Computed values

Formula, Symmetry, Theory, Elastic-constant Debye temperature TD [K]
SrPdAg intermetallic, Imma, r2SCAN, 223.1